Simulation summary

Compound; Space group; System; Functional; Remark; Defect formation energy [eV]
2H delafossite CuGaO₂; -; neutral Ga_Cu defect, 32-site supercell, all Δμ = 0 relative to the elemental phases; DFT-LDA; doubtful: it includes the strain energy of another functional's geometry; -0.04
low cristobalite (SiO₂); -; neutral V_Si defect, 24-atom cell, O-rich growth conditions; SevenNet-l3i5 (machine-learned potential); -; 7.44
cubic La₃Pt₃Bi₄ intermetallic; I4̄3d, No. 220; neutral Pt_Bi defect, 40-site supercell, all Δμ = 0 relative to the elemental phases; GGA-PBEsol; -; 1.07
orthorhombic ordered PtGe₀.₅Si₀.₅; Pmma, No. 51; neutral Si_Ge defect, 32-site supercell, all Δμ = 0 relative to the elemental phases; PET-OMat-S (machine-learned potential); -; -0.53
trigonal indium gallium aluminum arsenide (InGaAlAs₃); P3m1, No. 156; neutral V_As defect (next to 1 Al and 3 Ga), 24-site supercell, all Δμ = 0 relative to the elemental phases; PBEsol+D3(BJ); doubtful; 3.07
monoclinic ordered Hf₁.₅Zr₀.₅CN; Pm, No. 6; neutral V_Zr defect, 32-site supercell, all Δμ = 0 relative to the elemental phases; GGA-PBEsol; -; 5.71
In2GaAlSb4; Pm; neutral Sb interstitial, 32-atom cell, from the pure elements; GGA-PBE; doubtful; 2.13
wurtzite BeTe; -; neutral V_Be defect, 48-atom cell, Be-rich growth conditions; GGA-PBEsol; -; 2.12
Ba3SrMo4O16; P1; neutral O vacancy (site 7 of 16), 24-atom cell, from the pure elements; r2SCAN+rVV10; -; 5.34
trigonal ordered InP₀.₂₅As₀.₇₅; P3m1, No. 156; neutral V_As defect (site 2 of 3), 32-site supercell, all Δμ = 0 relative to the elemental phases; MACE-MPA-0 (machine-learned potential); -; 1.96
hexagonal barium beryllium oxide (BaBe₃O₄); P6̄2c, No. 190; neutral V_Be defect (4-fold site), 64-site supercell, all Δμ = 0 relative to the elemental phases; RPBE; doubtful: it includes the strain energy of another functional's geometry; 7.95
2H-LiNbS₂; -; neutral V_Nb defect, 32-site supercell, all Δμ = 0 relative to the elemental phases; WC; doubtful: it includes the strain energy of another functional's geometry; 5.32
monoclinic ordered Hf₀.₂₅Zr₀.₂₅Ti₀.₅Si₂; Cm, No. 8; neutral Hfᵢ defect, 24-site supercell, all Δμ = 0 relative to the elemental phases; PET-OMAD-S (machine-learned potential); doubtful: a label or description may not fit the structure that was computed; 3.65
trigonal lanthanum yttrium oxide (La₃YO₆); P3m1, No. 156; neutral V_O defect (site 5 of 6), 30-site supercell, all Δμ = 0 relative to the elemental phases; SevenNet-0 (machine-learned potential); -; 6.18
tetragonal Ba2 Cu2 La1 O8 Ta1; P4/mmm, No. 123; neutral V_Ba defect, 28-site supercell, all Δμ = 0 relative to the elemental phases; GGA-PBE; -; 7.25
monoclinic ordered CdSe₀.₄Te₀.₆; Cm, No. 8; neutral Cd_Te defect (site 3 of 3), 30-site supercell, all Δμ = 0 relative to the elemental phases; RPBE; doubtful: it includes the strain energy of another functional's geometry; 2.79